Calculated properties

With r2SCAN, we obtain for a Zn atom (bonded to 4 O; 3.61 Å from the defect) at an O vacancy holding one H (charge -1; as H on metal; the missing O was bonded to 3 Ga; nearest metals Ga at 1.6 Å, Ga at 2.1 Å, Ga at 2.2 Å, Zn at 3.2 Å and Ga at 3.6 Å) in amorphous Ga-Zn oxide (Ga:Zn = 5:1) (remark: such values missed their lab check; a learned potential made the glass; metals trap two of the electrons) a ⁶⁷Zn quadrupole coupling C_Q (eQV_zz/h) of 15.6 MHz and an electric field gradient asymmetry parameter of 0.63. Calculations on an O atom (in C5H5F3O2; bonded to C, and to Si of the surface; accepting an H bond from O) of reacted trifluoroacetylacetone (enol) (turned into C6H8F3O2 (with CH3 from the slab, on Si)) on α-cristobalite SiO2(101) with 2.4 OSiMe3 and 2.4 OH per nm² (coverage 0.61 per nm²) with PBEsol ΔSCF on r²SCAN+rVV10 geometries (remark: its lab check passed, but had no case like this; one of several forms of this termination; other products may be lower) yield a binding energy Eb of the oxygen 1s level with respect to the vacuum level of the surface without adsorbates (calibrated to one measured line) of 537.06 eV and an O 1s chemical shift referenced to the substrate's own O 1s line of -0.16 eV. Calculations on interstitial Ge in cubic Sc2O3 [Ia-3] (in the lowest form on its migration path) with r2SCAN (remark: not checked against measurements) yield a relaxation volume in charge state 0 of 15.6 Å^3. Calculations on the aqueous cleavage of the Si-O bond of Si-OH at a corner of the cube Si8O12, whose other corners bear H (a cluster model of SiO2) by H3PO4 (3 further explicit waters, etchant at 1 mol/L, associative path) with PBE0-D3(BJ)/SMD//B3LYP-D4 (remark: this method missed its lab check; a structure keeps a stray imaginary mode; the vibrations don't confirm a saddle) yield a Gibbs free energy barrier at 25 °C (largest rise from the reactants or any preceding minimum) of 74.8 kJ mol⁻¹ and a log10 of the Eyring rate constant per bond (s⁻¹) at 25 °C and 1 M etchant of -0.3. Calculations on the nitrogen dangling bond (two silicon neighbors) with added fluorine close to the interface between Si3N4 and (001) silicon (4.4 Å into the amorphous Si3N4 from interface 1) with HSE06 (remark: one site in one model) yield a net spin magnetic moment in charge state 0 of 0.00 μB, a nearest-neighbor distance of the F atom, to N, charge state 0 of 1.426 Å and an intrinsic atomic orbital (IAO) partial charge of F in charge state 0 of -0.24 e. With r²SCAN ΔSCF on r²SCAN+rVV10 geometries, we obtain for a Br atom (bonded to Si) of intact adsorbed SiBr4 on (-111)-oriented monoclinic HfO2 after surface hydroxylation (2.3 × 10¹⁴ terminal and 2.3 × 10¹⁴ bridging OH groups/cm²) (coverage 0.76 per nm²) (remark: its lab check passed, but had no case like this; partly dissociated, with a bond stretched by over 18%; at best metastable, as a reacted form is lower) a binding energy Eb of the bromine 3d5/2 level with respect to the vacuum level of the surface without adsorbates (calibrated to one measured line) of 73.83 eV. With binary-encounter-Bethe (BEB) theory on G0W0 levels//ωB97X-D3(BJ), we obtain for gaseous PF2Br (name: bromodifluorophosphine) (remark: this method missed its lab check) a total electron-impact ionization cross section at the peak of 8.96 Å². With rev-vdW-DF2, we obtain for Ir(CH2CCH2) on the Si-terminated IrSi(011) surface (axes b < a < c) with a precoverage of 16.5 Si per nm² (1.57 nm² cell) (remark: this method missed its lab check on clean surfaces; the surface itself rearranges) a formation energy referenced to solid Ir and gas-phase CH4 and H2 of 2.34 eV and a change in adsorbate binding energy from the clean surface (positive = weakened, negative = strengthened) of -1.09 eV. Calculations on an AbbA BcA-stacked parallel MgBr2-on-GaSe heterobilayer (sites lettered from the bottom, anions in capitals, strained to a common lattice) with HSE06 on r²SCAN+rVV10 geometries (remark: not checked against measurements) yield a valence band edge vs. the vacuum level above the top surface (at 0.21 of the way along Γ→K) of -6.172 eV, a share of the VBM partial charge density in layer 1 from the bottom of 97 %, a share of the VBM partial charge density in layer 2 from the bottom of 3 %, a CBM energy at the Γ point referenced to the top-surface vacuum level of -3.383 eV, a layer-projected weight of the conduction band minimum (CBM) on layer 1 from the bottom of 98 % and a layer-projected weight of the conduction band minimum (CBM) on layer 2 from the bottom of 2 %. With RPBE//rev-vdW-DF2, we obtain for Si2Cl6* dissociation to 2 SiCl3* on the Si termination of NbSi2(10-12), precovered with 5.2 I per nm² (1.53 nm² cell) (remark: only an estimate, as no saddle converged) a transition-state energy relative to the gas-phase reactant of 2.75 eV. Calculations on Mo(CH2CHCH2)4_ads → Mo(CH2CHCH2)3_ads + CH2CHCH2_ads on the Mo(110) slab (areal density of preadsorbed CH2CHCH2 = 2.9 nm⁻²) (1.75 nm² cell) with harmonic transition-state theory on r²SCAN+rVV10//rev-vdW-DF2 (remark: the same calculation in rev-vdW-DF2 missed its lab check on clean surfaces' barriers; the layer rearranges into a higher form than its reference, and a lower one may exist; the search may have missed a lower arrangement of the layer; no saddle, and the path may rise further; may be too fast, as any rise to the separated fragments isn't counted) yield a log10(kf/s⁻¹) at 200 °C of 10.5, a log10(kf/s⁻¹) at 300 °C of 11.0 and a log10(kf/s⁻¹) at 400 °C of 11.3. Calculations on the aluminum–hydrogen complex (Al_{Si}–H_{i}) in zircon (ZrSiO4) (charge +1, spin 1/2, about C1 symmetry, nucleus: O with 1 Si at 1.63 Å and 2 Zr at 2.12 to 2.33 Å, 2.85 Å from the atom with the most spin) with r²SCAN on HSE06 geometries (remark: in a test radical the isotropic part was over 25% off the all-electron value) yield a ¹⁷O Fermi contact term of -5.03 MHz and an A_dip(¹⁷O) (A∥ = A_iso + 2A_dip) of -5.78 MHz.